Simulation summary

We ran GGA-PBEsol on Ga6P3SbAs2 [Cm] (remark: doubtful: the gap is so narrow that the bands may be inverted) and found that its hole effective mass (harmonic mean over directions) is 0.132 m0.
We ran DFT-LDA on ordered Sr0.5Ca0.5PbTe0.5Se0.5S [Pm] and found that its hole effective mass (harmonic mean over directions) is 0.291 m0.